PBEsol gives TiRh2Al5 (Cm) (-1.6% uniaxial strain along [001]) a density of states within about 0.2 eV of the Fermi level of 0.517 states/eV per atom, an energy relative to the unstrained cell of 1.862 meV/atom and a uniaxial stress, positive in tension of -2.584 GPa.